Simulation summary

SevenNet-0 (machine-learned potential) predicts that monoclinic ordered Hf₀.₅Zr₀.₅Si in P2₁/m, No. 11 has a volume of 17.5 Å³/atom.

MACE-MPA-0 (machine-learned potential) predicts that cubic ScKRb₂H₆ in Fm-3m, No. 225 has a volume of 19.5 Å³/atom.

MACE-MPA-0 (machine-learned potential) gives orthorhombic TaCu₃Se₂S₂ in Cmm2, No. 35 a volume of 22.5 Å³/atom.

MACE-MPA-0+D3(BJ) (machine-learned potential) predicts that orthorhombic AlGaZnO₄ in Imma, No. 74 has a volume of 10.1 Å³/atom.